At the r2SCAN level, Ti5Nb2Mo5 (No. 12) shows a first-neighbor distance r(Ti–Mo) of 2.67 Å and a first-neighbor distance r(Nb–Mo) of 2.69 Å.

According to r2SCAN+rVV10 shifted to the HSE06 gap, SiH2 (P21/m) has a long-wavelength limit of the optical refractive index n∞ of 1.93, an electronic part of the relative permittivity (εel) of 3.74, a refractive index at 589 nm of 1.99, a static electronic birefringence of 0.133, a birefringence (λ = 589 nm) of 0.156 and an Abbe value of 22.

At the r2SCAN level, Y3Ru2Pd (No. 123) shows a real relative permittivity (n² − k²) at 633 nm of -3.5 and an absorptive part ε2 of the complex permittivity for 633 nm light of 13.

At the r2SCAN level, LiBiMo2O8 (No. 82) shows a mean atomic volume of 13 Å³ per atom.

According to r2SCAN+rVV10 shifted to the HSE06 gap, PdRuBr6 (No. 12) has a long-wavelength limit of the optical refractive index n∞ of 2.72, an electronic part of the relative permittivity (εel) of 7.39, a refractive index at 589 nm of 3.14, a static electronic birefringence of 0.450, a birefringence (λ = 589 nm) of 0.594 and an E_onset (direct absorption, α = 1/μm) of 1.54 eV.

According to r2SCAN+rVV10, RbSbSiS4 (No. 11) has an E_hull of 23 meV/atom, a cohesive energy of 3.82 eV per atom, a density of 3.25 g/cm³ and a heat of formation with spin-orbit effects included of -0.849 eV per atom.

According to r2SCAN, Li2HfTiRh2Ge2 (No. 115) has a me* of 0.96 m0.

According to r2SCAN+rVV10, UBr2F (No. 160) has an electron effective mass mn* (density of states) of 0.62 m0, a 300 K effective density of conduction-band states NC of 1.2e+19 cm^-3, an energy separation to the next conduction band of the same spin of 0.27 eV, a separation between Ec↑ and Ec↓ of 0.71 eV, a hole effective mass mh* of 29 m0 and a hole density-of-states effective mass of 16 m0.

At the r2SCAN level, Mg5PdPt4 (No. 123) shows a formation energy from the elements of -0.9 eV per atom.

According to r2SCAN, Sc2NiB6 (No. 55) has a bare Drude plasma energy of 2.75 eV, a lowest bare plasma energy over all polarisations of 2.03 eV, a lowest-energy plasmon of 20.36 eV, a solar energy absorption of an opaque layer of 50 %, a daylight transmittance of a 10 nm film of 31 % and a spectral width of the hyperbolic regime of 0.00 eV.

At the r2SCAN level, V2CoPtH (No. 123) shows a n(V 3d) per atom summed over filled states of 4.0, a band center ε_3d − EF of occupied V states of -2.13 eV, a n(Co 3d) per atom summed over filled states of 7.8, a band center ε_3d − EF of occupied Co states of -2.37 eV, a n(Pt 5d) per atom summed over filled states of 8.8 and a band center ε_5d − EF of occupied Pt states of -4.41 eV.

At the r2SCAN+U shifted to the HSE06 gap level, MgInMoF6 (P-31c) shows an E_onset (direct absorption, α = 1/μm) of 4.15 eV, a calculated offset of the absorption onset above the band gap of 0.15 eV, an E_onset (direct absorption, α = 10/μm) of 4.73 eV, an absorption coefficient at 589 nm from direct transitions of 0.00 per μm and a theoretical maximum power conversion efficiency of a 0.5 μm thick solar cell from direct absorption of 0.0 %.

At the r2SCAN level, CaRhAs2 (No. 63) shows a 450 nm reflectance of 43 %, a 550 nm reflectance of 46 %, a 633 nm reflectance of 48 % and a 650 nm reflectance of 49 %.

According to r2SCAN, BaMg2Si (No. 129) has a ρλ along the worst axis of 239 ×10⁻¹⁶ Ω m².

According to r2SCAN+rVV10, La3Te2S (No. 12) (remark: metallic, and in good metals electrons carry most of the heat) has a ratio of bulk to shear moduli (K/G) of 2.12, a longitudinal wave velocity of 4.12 km s⁻¹, a vt of 2.22 km s⁻¹, a Debye-averaged speed of sound of 2.48 km s⁻¹, a Debye temperature of 235 K and a minimum lattice contribution to the thermal conductivity of 0.48 W/mK.

At the r2SCAN level, Nb3Co6Si2 (Im-3m) shows a magnetic polarization J of 0.24 T and a spin polarization at EF of -22 %.

At the r2SCAN shifted to the HSE06 gap level, LSO (LSO) shows an E_onset (direct absorption, α = 1/μm) of 6.48 eV, a calculated offset of the absorption onset above the band gap of 0.23 eV, an E_onset (direct absorption, α = 10/μm) of 7.63 eV, an absorption coefficient at 589 nm from direct transitions of 0.00 per μm and a theoretical maximum power conversion efficiency of a 0.5 μm thick solar cell from direct absorption of 0.0 %.

At the r2SCAN level, Y2CoRhB2N2 (No. 115) shows a mean atomic volume of 12 Å³ per atom.

At the r2SCAN level, Co4IrGa5 (No. 123) shows a rigidity modulus of 95.1 GPa, an elastic modulus (E) of 246 GPa, a Poisson's ratio of 0.29, a density of 10.6 g/cm³, an inverse volume compressibility of 196 GPa and a universal anisotropy index (5G_V/GR + KV/KR − 6) of 0.27.

According to r2SCAN+rVV10, LaHoPdTe3 (No. 11) has a Vzz at the La nucleus of 6.93 ×10²¹ V/m², a quadrupole asymmetry parameter for lanthanum of 0.72, a magnitude of the La quadrupole coupling constant of 34.5 MHz, a highest La NQR frequency of 6.98 MHz, a Vzz at the Pd nucleus of 1.16 ×10²¹ V/m² and a quadrupole asymmetry parameter for palladium of 0.70.

At the r2SCAN level, CuCmS2 (No. 14) shows an effective electron mass in the b direction of 0.55 m0, an electron effective mass me* at 16° from the (001) normal of 0.56 m0 and an effective mass mn* for electrons 16° away from the a axis of 2.1 m0.

According to r2SCAN, La4CNF2 (No. 10) has a first-neighbor distance r(La–N) of 2.56 Å, a first-neighbor distance r(La–C) of 2.58 Å and a first-neighbor distance r(La–F) of 2.75 Å.

At the r2SCAN level, Zr4TaC4 (No. 87) shows an inverse volume compressibility of 202 GPa.

At the HSE06 level, Na2LiPuBr6 (No. 146) shows a calculated bandgap energy of 3.4 eV.

According to r2SCAN+rVV10, K2U2TiTe6 (No. 12) has a magnetic polarization J of 0.18 T and a spin polarization at EF of 100 %.

At the r2SCAN level, Zn2Ga3Al (Cmmm) shows an average Bader volume of Zn of 17.1 Å^3, an average Bader volume of Ga of 17.7 Å^3 and an average Bader volume of Al of 14.0 Å^3.

At the r2SCAN level, Ca3Pt2Au (No. 123) shows a volume-normalised absorption cross-section of a small spherical particle in water over 400–700 nm of 31 μm²/μm³ and a volume-normalised absorption cross-section of a small spherical particle in water over 700–1350 nm of 3.9 μm²/μm³.

According to r2SCAN, In5Sn7 (No. 25) has a calculated E_gap with SO coupling of 0.00 eV.

At the r2SCAN level, CuAsSe (No. 164) shows a density of states at the Fermi energy of 0.28 per eV per atom.

According to HSE06, Na4AgCl5 (Immm) has a calculated bandgap energy of 4.2 eV.

At the r2SCAN level, V4Cr3Ir (P4/mmm) shows a density of states at the Fermi energy of 0.33 per eV per atom.

According to r2SCAN+rVV10, Rb4HCl3 (No. 65) has an average Bader volume of Rb of 30.0 Å^3, an average Bader volume of H of 25.7 Å^3 and an average Bader volume of Cl of 39.3 Å^3.